Simulation summary

[HSE06 hybrid DFT] zinc on the hafnium site near the interface of a-HfO2 on a-In3GaZn2O8, 2.0 Å from interface 1 in a-HfO2, coordinated by 8 O (remark: one site in one model; a metastable level; includes a wider rearrangement of the stack; involves a charge at which the stack's own anions bond to each other; not converged with the cell's size; this method missed its lab check; includes rebonding): configuration coordinate displacement ΔQ for the 0/-1 transition = 33.6 amu^½ Å
[r2SCAN+rVV10//rev-vdW-DF2] reaction CH3CH2I* → CH3CHI* + H* on Ru(0001) precovered with 1.3 DMPD per nm², 1.59 nm² cell, dmpd: 2,4-dimethylpentadienyl (remark: the same calculation in rev-vdW-DF2 missed its lab check on clean surfaces' barriers; only an estimate, as no saddle converged; the clean surface's cell may differ in width; the clean surface's value is doubtful; further bonds break past the saddle): change in apparent activation energy relative to the clean surface, both measured from the gas phase = 0.96 eV
[LAK on r2SCAN geometries] amorphous-phase InGaZnO4, O atom (neighbours Ga at 1.82 Å (which has 4 O), Zn at 1.97 Å (4 O), In at 2.12 Å (5 O); 4.28 Å from the defect) at an O vacancy holding one H (charge 0; as H on metal; the missing O was bonded to 1 In, 2 Ga and 1 Zn; nearest metals Ga at 1.8 Å, Zn at 2.1 Å, In at 2.3 Å, Ga at 2.4 Å and In at 3.3 Å) (remark: a learned potential made the glass; it may ionize in a larger cell; this form is never the stable one in HSE06): site-projected s spin magnetisation (PAW sphere) = 0.006 electrons, p spin population ρp inside the atom's PAW sphere = 0.049 electrons
[PBEsol on HSE06 geometries] zinc-blende SiGe (F-43m), Cr_Si, an ordered alloy, charge 0, spin 1, about Td symmetry, nucleus: Ge with 4 Si at 2.40 Å, 6.05 Å from the atom with the most spin, mean of 12 alike (remark: may be spin-contaminated; the isotropic part lacks core polarization): ⁷³Ge Fermi contact hyperfine interaction = 0.74 MHz, ⁷³Ge dipolar hyperfine constant T (A∥ = a_iso + 2T) = 0.33 MHz
[rev-vdW-DF2//r2SCAN+rVV10] a-SiO2 surface, OH coverage 4.1 nm⁻², etch step (*O)2SiF2 + HF(g) + NH3(g) → (*O)SiF3 + *OH + NH3(g) (HF breaking the Si-O back bond, with NH3 as the proton's relay), starting geometry around one Si atom: Si-F bonds of 1.58 and 1.58 Å, Si-O bonds of 1.59 and 1.61 Å, in a cell of 1.45 nm² (remark: not checked against measurements; one patch of a glass that a learned potential made; one site of one small amorphous model; the reference surface relaxed to a lower form; the surface is metastable, as it has a lower form): ΔE_rxn (separated reactants → separated products) = -0.27 eV, reaction energy from the separated reactants to the separated products, at the best site found = -0.53 eV
[PBE0-D3(BJ)//ωB97X-D3(BJ)] the gas-phase ligand exchange Ti(CH3)3Cl + Al(CH3)3 → Ti(CH3)4 + Al(CH3)2Cl (remark: not checked against measurements): molar reaction enthalpy ΔrH at T = 298 K = 31.9 kJ mol⁻¹
[HSE06 hybrid DFT] hafnium zirconate (HfZrO4) (Pc), Au_Hf, total magnetic moment 0 μB for q = -3 and 1 μB for q = -4 (remark: it has rearranged away from the named sites; one charge is never the lowest (negative U); the host also self-traps holes; from an extrapolated curve; such barriers missed their lab check, and real ones can be far lower): activation barrier for capture of a hole at charge -4, Marcus model = 2.30 eV
[r2SCAN+rVV10] bare Cu2O(111), reaction Cu* + CF3COOH(g) → Cu vacancy holding 1 H + Cu(CF3COO)(g) at a top Cu atom (originally bonded to 1 O), 1.24 nm² cell (remark: this method missed its lab check on which materials etch; its electronic state is in doubt): ΔE_rxn per atom removed (overall reaction) = 2.28 eV
[DFT (PBEsol)] copper (Cu) (Fm-3m), bismuth impurity atom on the (100) facet, (9 -1 1) vicinal slab, no reconstruction, steps ∥ [011], terraces 11.4 Å across, 1 Bi/7.6 Å of step, Bi-for-Cu substitution in the surface layer at the step foot (remark: the guest largely left this site as it relaxed; converged only to about 0.04 eV): work-function shift Δφ with respect to the clean surface = -0.10 eV
[HSE06 on r2SCAN geometries] gallium zinc oxide (amorphous, 1 Ga per 1 Zn), O atom (bonded to 2 Ga and 1 Zn; 3.10 Å from the defect) at an O vacancy (charge 0; the missing O was bonded to 2 Ga and 1 Zn; nearest metals Ga at 1.7 Å, Zn at 1.9 Å, Ga at 2.9 Å, Ga at 3.0 Å and Ga at 3.6 Å) (remark: such values missed their lab check; a learned potential made the glass; includes a lasting rearrangement of the glass): ¹⁷O quadrupolar coupling constant C_Q = 5.81 MHz
[harmonic transition-state theory on r2SCAN+rVV10//rev-vdW-DF2] CHCCCH(ads) → 2 CHC(ads) on Rh(100) (remark: the same calculation in rev-vdW-DF2 missed its lab check on barriers): base-10 logarithm of the forward reaction rate constant in s⁻¹ at 200 °C = 0.0, base-10 logarithm of the forward reaction rate constant in s⁻¹ at 300 °C = 2.4, base-10 logarithm of the forward reaction rate constant in s⁻¹ at 400 °C = 4.0, common logarithm of the rate constant of the back reaction in s⁻¹ per site, at 300 °C and unit coverages = -2.0, log10 of the fraction of gas-phase collisions with the surface that lead to reaction at 300 °C = 0.0
[HSE06 on r2SCAN geometries] amorphous 2:3:1 indium-gallium-zinc oxide, O atom (bonded to 3 Ga and 1 Zn; to 2 Ga and 1 Zn without the defect; 3.14 Å from the defect) at an O vacancy holding one H (charge -1; as H on metal; the missing O was bonded to 1 In, 2 Ga and 1 Zn; nearest metals Zn at 1.6 Å, Ga at 2.0 Å, Ga at 2.1 Å, In at 2.5 Å and Ga at 2.9 Å) (remark: such values missed their lab check; a learned potential made the glass; it may ionize in a larger cell; metals trap two of the electrons, and in HSE06 such forms are almost never as stable as charge +1): ¹⁷O quadrupolar coupling constant C_Q = -2.71 MHz
[HSE06 hybrid DFT] O vacancy near the amorphous SiO2/β-Ga2O3(-201) interface, 1.7 Å into the β-Ga2O3 from interface 1, total charge 0, reaction: the O vacancy + H2 → 2 H on its cations (remark: one path at one site in one model; not checked against measurements): IS energy referenced to the separated reactants, neutral site and gas-phase H2 = 1.38 eV, energy at the top of the minimum-energy path relative to the unreacted neutral site and isolated H2 = 2.25 eV, final-state energy relative to the isolated neutral site and gas-phase H2 = 0.20 eV
[r2SCAN + one-dimensional multiphonon theory with HSE06 coupling] wurtzite gallium mononitride (P6_3mc), (v_Ga–Be_Ga) defect complex, total magnetic moment 2 μB for q = +2 and 1 μB for q = +1 (remark: the same atoms are lower as another defect; from an extrapolated curve; such values missed their lab check badly, and real capture can be far faster): hole trapping cross-section at 300 K, direct multiphonon mechanism, trap charge +1 before capture = 8.1e-20 cm²
[rev-vdW-DF2] bare Al(111) surface, ordered monolayer of the thiol C2H6S (R-SH → RS* + ½ H2, R = ethyl), areal density 4.84 nm⁻², 1-molecule supercell (remark: not checked against measurements): work function of the bare surface = 4.29 eV
[harmonic transition-state theory on rev-vdW-DF2] SiBr2CH3* → SiBrCH3* + Br* on Mo(110) (remark: this method missed its lab check on barriers; further bonds break past the saddle): common logarithm of the rate constant of the back reaction in s⁻¹ per site, at 300 °C and unit coverages = -5.2
[r2SCAN ΔSCF on r2SCAN+rVV10 geometries] wurtzite (B4) ZnO with a bare (10-10) surface, surface O atom (bonded to H and 3 Zn; level with the adsorbate-free surface's top heavy atom) beside reacted HF (split into F (on Zn) and H (on O)), areal coverage of 0.75 per square nanometer (remark: its lab check passed, but had no case like this; other products may be lower): O 1s BE (vs. E_vac of the adsorbate-free surface, one-point calibration to experiment) = 537.61 eV, oxygen 1s core-electron binding energy shift (ΔCEBE) from the same level in the substrate = 2.14 eV, O 1s BE shift from the substrate line (initial-state part only) = 1.00 eV, O 1s XPS shift due to final-state effects, measured from the substrate's own peak = 1.14 eV
[rev-vdW-DF2] reaction Cu(hfac)(cod)* → Cu(cod)* + hfac* on Al-terminated θ-CuAl2(001) precovered with 15.9 Al per nm², 1.83 nm² cell, cod: 1,5-cyclooctadiene, hfac: hexafluoroacetylacetonate (remark: this method missed its lab check on clean surfaces' barriers; the saddle has no imaginary mode on a rigid slab): apparent activation barrier, referenced to the gas-phase reactant = -2.74 eV
[r2SCAN meta-GGA] RuAl (Pm-3m), V on Ru's site: V Bader charge = 0.81 e, V site moment, m(V) = 0 Bohr magnetons, relaxation volume = 2.8 Å^3, shortest V-Ru interatomic distance = 2.52 Å, shortest V-Al interatomic distance = 2.63 Å
[B2GP-PLYP-D3(BJ)//ωB97X-D3(BJ)] the gas-phase dissociation Cu(nacnac)(N2) → Cu(nacnac) + N2, nacnac: N,N'-dimethyl-2,4-pentanediiminato (remark: not checked against measurements): BDE(0 K) = 0.64 eV
[LAK on r2SCAN geometries] amorphous In-Ga-Zn oxide (In:Ga:Zn = 1:4:1), Ga atom (bonded to 5 O at 1.85 to 2.16 Å), defect-free, quenched sample 3 (remark: such values missed their lab check; a learned potential made the glass): ⁷¹Ga quadrupolar coupling constant C_Q = -13.2 MHz
[r2SCAN molecular dynamics] non-crystalline HfO2 carrying OH at 6.7 nm⁻², recoil ejection of Hf(OH) from the surface, Hf(OH) launched outward along the surface normal with 21.96 eV, all its atoms at one velocity, 5 Hf-O surface bonds, Hf 3.64 Å below the highest atom, 1.19 nm² cell at 0 K, single run, the outgoing fragment being the kicked atoms with any ligands still hanging on, minus any that broke away (remark: may be off, as the trajectory didn't conserve energy well; a learned potential made the glass): rise of the departing fragment at a time of 102.57 fs = 3.51 Å, rise of the departing fragment at a time of 124.96 fs = 4.03 Å, rise of the departing fragment at a time of 147.2 fs = 4.51 Å, rise of the departing fragment at a time of 171.47 fs = 5.01 Å, rise of the departing fragment at a time of 198.63 fs = 5.52 Å, rise of the departing fragment at a time of 227.11 fs = 6.01 Å
[r2SCAN meta-GGA] layered hexagonal (held flat) GaN with Ca on 25% of the cation sites and Ge on 25% of the cation sites, stress-free, one quasi-random Ga24Ca12Ge12N48 cell (remark: not checked against measurements): lattice constant a = 3.491 Å, lattice parameter c = 4.704 Å
[r2SCAN meta-GGA] amorphous Ga-Zn oxide (Ga:Zn = 1:2), Zn atom (bonded to 3 O; to 4 O without the defect; 3.92 Å from the defect) at interstitial H (charge -1; as a hydroxyl; nearest metals Zn at 2.4 Å, Zn at 2.4 Å, Zn at 2.7 Å, Zn at 2.9 Å and Ga at 3.3 Å) (remark: such values missed their lab check; a learned potential made the glass; metals trap two of the electrons, and in HSE06 such forms are almost never as stable as charge +1; includes a lasting rearrangement of the glass): ⁶⁷Zn quadrupolar coupling constant C_Q = 33.8 MHz, electric field gradient asymmetry parameter = 0.18
[harmonic transition-state theory on r2SCAN+rVV10//rev-vdW-DF2] the reaction SiH3CH3* → SiH2CH3* + H* on Si-terminated NbSi2(10-12) precovered with 7.8 CH3 per nm², 1.53 nm² cell (remark: the same calculation in rev-vdW-DF2 missed its lab check on clean surfaces' barriers; the barrier may be far too high, as the path may not begin at the reactant's lowest pose; the surface itself rearranges; the layer rearranges into a higher form than its reference, and a lower one may exist; may include a further rebuilding of the surface; any barrier to entering the layer is left out): decadic logarithm of the reactive sticking coefficient at 300 °C in the absence of blocking by the layer = -4.5
[HSE06 ΔSCF on r2SCAN+rVV10 geometries] clean monoclinic ZrO2(-111) surface, F atom (bonded to 2 Zr of the surface) of the adsorbed product of the step WF5* → WF4* + F* (earlier: WF6 dissociates at its bond to F), areal coverage of 0.75 per square nanometer (remark: not checked against measurements; the product may have lower forms): F 1s binding energy minus that of F bonded to W in gaseous WF6 = -3.42 eV
[TASK] an N dangling bond (backed by three Ga) with added F near the interface of SiO2 on the polar faces of Al0.25Ga0.75N, 1.1 Å into the Al0.25Ga0.75N from interface 2, the N face, (000-1), of Al0.25Ga0.75N against SiO2 (remark: one site in one model; a lower structure may be missing; the passivant doesn't stay bonded at the defect; the defect moves or rebonds away from this site; the same calculation in HSE06 missed its lab check): Et − Ev (0/-1), Al0.25Ga0.75N = 1.87 eV, Et − Ev (-1/-2), Al0.25Ga0.75N = 2.07 eV
[rev-vdW-DF2 with HSE06 band edges] galena (lead monosulfide) (Fm-3m), Mo_i, using elemental reference phases for the atomic chemical potentials (remark: a lower state may be missing; not checked against measurements): E_form (EF at midgap) = 3.12 eV, favoured charge state with the Fermi energy at the middle of the band gap = 4 e
[r2SCAN meta-GGA] Cu2Al3 (P-3m1), free-standing (11-20) slab, 0.61 nm thick,, 3 atomic layers thick, [0001] transport direction, T = 300 K (remark: not checked against measurements): G_ball/W (ΔEF = -0.2 eV) = 4.22 G₀/nm, G_ball/W (ΔEF = -0.1 eV) = 4.37 G₀/nm, G_ball/W (ΔEF = +0.1 eV) = 4.55 G₀/nm, G_ball/W (ΔEF = +0.2 eV) = 4.60 G₀/nm
[PBEsol + Landauer transport] Ni substituted on the Sc site at the Al3Sc (L1₂) Σ3 (112)[1-10] symmetric tilt boundary, 1.22 solute atoms/nm² (remark: the same calculation in r2SCAN missed its lab check on pure metals' clean boundaries; may not be converged): added area-specific resistance vs. the undoped boundary = 0.26 fΩ m², RA = 2.00 fΩ m², mean electron reflectivity = 53.0 %, G/A (Landauer) = 0.2654 ×10¹⁵ S/m²
[PBE0-D3(BJ)/SMD//B3LYP-D4] breaking of the Si-Sn bond in a cluster model of SiGeSn, SiH2(OH)-SnH3, on reaction with F⁻ in the aqueous phase, 3 extra explicit H2O, [etchant] = 1 M, associative pathway (remark: this method missed its lab check; no saddle was found, so a constrained structure stands in for it; in ωB97M-V/SMD it lies below a neighboring minimum, so is no barrier from that side): Gibbs free energy change ΔG on going from the separated reactants to the second TS (Si–Sn scission) at 25 °C = 31.4 kJ mol⁻¹
[CCSD(T)//ωB97X-D3(BJ)] gas-phase dissociative ionization e⁻ + Rh(EtCp) → Rh + EtCp⁺ + 2 e⁻ (remark: not checked against measurements; a ground state's spin is unsure; an atom's spin-orbit lowering may be too small): Eth (thermochemical, 0 K) = 11.29 eV